Computed values

NH4TiOF3 [No. 28] was studied in r²SCAN+rVV10, where its volume equals 8.8 A^3/atom.
Within r²SCAN, YCuBC [No. 129] is found to have an E_f of -0.44 eV atom⁻¹.
Y6TeSe5 [C2/m] was studied in r²SCAN+rVV10, where its imaginary part of the dielectric constant due to interband transitions at 3 eV equals 1.7 and its imaginary part of the dielectric constant due to interband transitions at 5 eV equals 6.9.
Within r²SCAN+U, NaCoPaO4 [No. 74] is found to have a VB1–VB2 splitting in the spin channel of the VBM of 0.00 eV.